Simulation summary

At the PET-MAD-S 1.6 (machine-learned potential) level, AlLaSe2 (P21) shows a V/N of 25 Å^3/atom.